Computed values

Compound, Symmetry, Case, Method, Result
Na2AcYSe4, P2/m, -, r2SCAN, lowest q = 0 optical phonon frequency ν_opt (minus sign if imaginary) 53.46 1/cm; ε∞ (isotropic average) 5.169; long-wavelength refractive index n∞ averaged over polarisation directions 2.274
Cu2AlBSe4, I-4, -3% strain applied along the [001] axis, r2SCAN, lowest q = 0 optical phonon frequency ν_opt (minus sign if imaginary) 65.28 1/cm
Cd2Zn2S3Te, R3m, -, LDA, lowest q = 0 optical phonon frequency ν_opt (minus sign if imaginary) 22.19 1/cm
CsTlO2, R-3m, -, LDA, lowest q = 0 optical phonon frequency ν_opt (minus sign if imaginary) 53.80 1/cm; ε∞ (isotropic average) 5.608; long-wavelength refractive index n∞ averaged over polarisation directions 2.368
YAgAu2, P4/mmm, -, HSE06, lowest q = 0 optical phonon frequency ν_opt (minus sign if imaginary) 29.66 1/cm
In2Ga2SSe3, Pm, "under biaxial strain of -3% in the (001) plane, other dimensions fixed", rVV10, lowest q = 0 optical phonon frequency ν_opt (minus sign if imaginary) 45.97 1/cm
BaAgBr6, R-3m, -, HSE06, lowest q = 0 optical phonon frequency ν_opt (minus sign if imaginary) -74.78 1/cm
LuZnNO, P4/mmm, -, PET-OMat-S (machine-learned potential), lowest q = 0 optical phonon frequency ν_opt (minus sign if imaginary) -106.2 1/cm